Within r2SCAN meta-GGA, Mn2Co21B6 (Fm-3m) is found to have a mean Bader basin volume (Mn) of 10.6 Å³, a mean Bader basin volume (Co) of 10.3 Å³ and a mean Bader basin volume (B) of 7.4 Å³.
CaPdAu2Ga4 (R-3m) was studied in r2SCAN meta-GGA, where its mean Bader basin volume (Ca) equals 14.0 Å³, its mean Bader basin volume (Pd) equals 19.8 Å³, its mean Bader basin volume (Au) equals 28.1 Å³ and its mean Bader basin volume (Ga) equals 16.4 Å³.
HfTi2Ni2Pd2As4 (Pm) was studied in r2SCAN meta-GGA, where its mean Bader basin volume (Hf) equals 13.4 Å³, its mean Bader basin volume (Ti) equals 10.5 Å³, its mean Bader basin volume (Ni) equals 13.3 Å³, its mean Bader basin volume (Pd) equals 17.4 Å³ and its mean Bader basin volume (As) equals 20.3 Å³.
CrTiNbO6 (P4_2nm) was studied in r²SCAN+U, where its mean Bader basin volume (Cr) equals 7.7 Å³, its mean Bader basin volume (Ti) equals 6.8 Å³, its mean Bader basin volume (Nb) equals 8.8 Å³ and its mean Bader basin volume (O) equals 12.2 Å³.